{"formula": "AgAuSc2O4", "sg": "No. 10", "case": "temperature: 300, carriers: holes, doping: 19", "xc": "r²SCAN's bands with HSE06's correction to the gap (without spin-orbit coupling)", "calculated E_CBM − E_VBM of the bands used [eV]": 3.15}